Computed values

formula	symmetry	method	remark	result
tetragonal Hf₂FeCoAl₈	No. 139	PET-OMat-S (machine-learned potential)	-	formation energy -0.3 eV atom⁻¹
tetragonal HfZr₂Pd	No. 123	PBEsol	without LO-TO splitting	maximum zone-center phonon frequency (no LO-TO splitting) 188 cm⁻¹